r²SCAN+rVV10 gives the reaction Si-CH3 + HCl → Si-Cl + CH4 of one molecule with one Si-CH3 bond in organosilica glass (SiCOH) with Si:CH3 = 3:2 (model composition Si$_{27}$C$_{18}$O$_{45}$H$_{54}$) (after reaction at a single typical site (originally: bond length 1.84 Å, attacked Si with 3 O and 1 C neighbors, departing C with 3 H and 1 Si at 107°, 112° and 113° to the bond)) (remark: the glass is a bond-switching model) a distance from the attacked Si to the molecule's Cl of 2.04 Å.

r²SCAN+rVV10 gives the reaction Si-CH3 + HCl → Si-Cl + CH4 of one molecule with one Si-CH3 bond in organosilicate glass (SiCOH) with CH3/Si = 1 (Si$_{22}$C$_{22}$O$_{33}$H$_{66}$ model) (after reaction at a single typical site (originally: bond length 1.84 Å, attacked Si with 3 O and 1 C neighbors, departing C with 3 H and 1 Si at 109°, 112° and 112° to the bond)) (remark: the glass is a bond-switching model) a distance from the attacked Si to the molecule's Cl of 2.04 Å.